First-principles data

Compound	Space group	Functional	Remark	Conduction-band effective mass [m_e]
monoclinic Br₂Cl₄Cs₂Hf	No. 12	r2SCAN	doubtful	2.15
tetragonal BeCN₂	No. 119	r2SCAN	-	0.74
rhombohedral CdSTe₃Zn₃	No. 160	r2SCAN+rVV10	-	0.13
cubic FeGeRuTi	No. 216	TASK	doubtful	1.14
rhombohedral Mg₄Se₂SnTe₃	No. 160	TASK	-	0.31
FrCs2K3Br6	C2/m	r2SCAN	-	0.38
monoclinic Bi₃Br₂Ca₆I	No. 12	PBEsol	-	0.17
tetragonal AgAlGaLiS₄	No. 82	vdW-DF2	-	0.27
monoclinic ordered Hf₀.₇₅Zr₀.₂₅O₂	No. 10	r2SCAN	doubtful	0.97
LiZn2ScSe4	I-42m	PBEsol	doubtful	0.30
tetragonal ordered Ga₀.₈Al₀.₂As	No. 119	EV93	-	0.08
monoclinic K₃Na₃O₂S	No. 8	LDA	-	0.32